Simulation summary

| compound | case | theory | remark | result |
|---|---|---|---|---|
| an adlayer of SiH on Ir(111) | 1.03 nm² cell | RPBE//rev-vdW-DF2 | lies above a mixture of thinner and denser layers in rev-vdW-DF2 | average formation energy per adsorbate at a coverage of 11.6 nm⁻², relative to gas-phase SiH4 and H2 -0.93 eV; average formation energy per adsorbate at a coverage of 13.6 nm⁻², relative to gas-phase SiH4 and H2 -0.62 eV |
| adsorbed layer of NH2 on Si-terminated C54-TiSi2(111) | supercell area of 1.36 nm² | optB88-vdW//rev-vdW-DF2 | not checked against measurements; the surface itself rearranges; may be far too high, as forms that rebuild the surface were set aside | average formation energy per adsorbate at a coverage of 11.7 nm⁻², relative to gas-phase NH3 and H2 -0.54 eV; average formation energy per adsorbate at a coverage of 13.2 nm⁻², relative to gas-phase NH3 and H2 -0.47 eV; average formation energy per adsorbate at a coverage of 15.4 nm⁻², relative to gas-phase NH3 and H2 -0.31 eV |
| adlayer of RuCp on Ru(0001) | supercell area of 1.59 nm² | r2SCAN+rVV10//rev-vdW-DF2 | not checked against measurements; a forced packing, past saturation | average formation energy per adsorbate with respect to solid Ru, CH4 gas and H2 gas, 5.0 adsorbates/nm² 6.36 eV |
| adlayer of Cp on Ni/Si-terminated NiSi(010) (axes b < a < c) | supercell area of 1.73 nm² | r2SCAN+rVV10//rev-vdW-DF2 | not checked against measurements; at best metastable in rev-vdW-DF2 | average formation energy per adsorbate at a coverage of 4.6 nm⁻², relative to gas-phase CH4 and H2 6.00 eV |
| CH2CHCH2 adlayer on the Mo(110) surface | supercell area of 1.12 nm² | RPBE//rev-vdW-DF2 | a forced packing, past saturation | average formation energy per adsorbate at a coverage of 6.2 nm⁻², relative to gas-phase CH4 and H2 3.85 eV; average formation energy per adsorbate at a coverage of 7.1 nm⁻², relative to gas-phase CH4 and H2 4.26 eV |
| CN adlayer on Si-terminated CoSi2(111) | supercell area of 1.12 nm² | r2SCAN+rVV10//rev-vdW-DF2 | not checked against measurements; the surface itself rearranges; at best metastable in rev-vdW-DF2 | coverage-dependent average formation energy per adsorbate, θ = 11.7 nm⁻², relative to CH4, NH3 and H2 in the gas phase 3.20 eV; coverage-dependent average formation energy per adsorbate, θ = 13.5 nm⁻², relative to CH4, NH3 and H2 in the gas phase 3.58 eV |
| an adlayer of CH3C on Mo/Si-terminated tetragonal MoSi2(110) | 1.25 nm² cell | rev-vdW-DF2 | not checked against measurements; the surface itself rearranges; at best metastable in rev-vdW-DF2; a forced packing, past saturation | average formation energy per adsorbate at a coverage of 11.2 nm⁻², relative to gas-phase CH4 and H2 2.70 eV |
| CH* on Al/Co-terminated CoAl(110) | supercell area of 0.91 nm² | r2SCAN+rVV10//rev-vdW-DF2 | not checked against measurements; the slab's lower magnetic state isn't used | average formation energy per adsorbate at a coverage of 1.1 nm⁻², relative to gas-phase CH4 and H2 0.90 eV; average formation energy per adsorbate at a coverage of 4.4 nm⁻², relative to gas-phase CH4 and H2 0.85 eV; average formation energy per adsorbate at a coverage of 9.9 nm⁻², relative to gas-phase CH4 and H2 1.42 eV |